{"compound": "ThRu3Si2", "space_group": "P6/mmm", "system": "(21-31) surface", "method": "PBEsol", "workfunction [eV]": 4.40}
{"compound": "Ti2Ni3Ge", "space_group": "P63/mmc", "system": "(10-12) surface", "method": "r2SCAN", "workfunction [eV]": 3.75}
{"compound": "LiZr2Te4(001) surface", "space_group": "P2/m, No. 10", "method": "r2SCAN+rVV10", "workfunction [eV]": 3.33}
{"compound": "LaAg(110) surface", "space_group": "Pm-3m, No. 221", "method": "LDA", "workfunction [eV]": 3.02}
{"compound": "YPdSn", "space_group": "Pnma", "system": "(201) surface", "method": "r2SCAN", "workfunction [eV]": 3.61}
{"compound": "Fe7Ge(114) surface", "space_group": "I4/mmm, No. 139", "method": "r2SCAN", "workfunction [eV]": 4.74}
{"compound": "Ta2Ge", "space_group": "Pnma", "system": "(210) surface", "method": "r2SCAN", "workfunction [eV]": 4.46}
{"compound": "Ti3NbAl2(11-21) surface", "space_group": "P-3m1, No. 164", "method": "r2SCAN", "workfunction [eV]": 3.91}
{"compound": "Ca5Si3", "space_group": "I4/mcm", "system": "(001) surface", "method": "r2SCAN", "workfunction [eV]": 3.91}
{"compound": "Zr3C2Bi(0001) surface", "space_group": "P63/mmc, No. 194", "method": "r2SCAN", "workfunction [eV]": 4.68}
{"compound": "Fe4Ga(310) surface", "space_group": "I4/m, No. 87", "method": "r2SCAN", "workfunction [eV]": 4.26}
{"compound": "Ti8MnCu3(110) surface", "space_group": "P4/mmm, No. 123", "method": "r2SCAN", "workfunction [eV]": 3.82}
{"compound": "LaSnBi(111) surface", "space_group": "P4/nmm, No. 129", "method": "r2SCAN+rVV10", "workfunction [eV]": 3.85}
{"compound": "Pt2Si", "space_group": "I4/mmm", "system": "(001) surface", "experiment": "Pt2Si (I4/mmm): work function 5.6 eV (approximate mid-value of reported values)", "method": "r2SCAN", "workfunction [eV]": 5.08}
{"compound": "ZrRhZn(021) surface", "space_group": "Cmcm, No. 63", "method": "r2SCAN", "workfunction [eV]": 3.39}
{"compound": "Sc2AlH2(102) surface", "space_group": "I4/mmm, No. 139", "method": "r2SCAN", "workfunction [eV]": 3.67}
{"compound": "La3TiO(111) surface", "space_group": "Pm-3m, No. 221", "method": "PBEsol", "workfunction [eV]": 3.31}
{"compound": "Ca3Au3In(511) surface", "space_group": "Pnma, No. 62", "method": "r2SCAN", "workfunction [eV]": 3.30}
{"compound": "Fe6SiB2", "space_group": "Immm", "system": "(111) surface", "method": "r2SCAN", "workfunction [eV]": 4.86}
{"compound": "PrSnGe(041) surface", "space_group": "Cmcm, No. 63", "method": "r2SCAN+rVV10", "workfunction [eV]": 4.19}
{"compound": "Co6Sn2B(331) surface", "space_group": "Fm-3m, No. 225", "method": "r2SCAN", "workfunction [eV]": 4.33}
{"compound": "Hf2PSe2(0001) surface", "space_group": "R-3m, No. 166", "method": "r2SCAN", "workfunction [eV]": 5.23}
{"compound": "Ti2Pt3", "space_group": "Cmcm", "system": "(010) surface", "method": "r2SCAN", "workfunction [eV]": 4.63}
{"compound": "V2WOs", "space_group": "Fm-3m", "system": "(111) surface", "method": "r2SCAN", "workfunction [eV]": 3.95}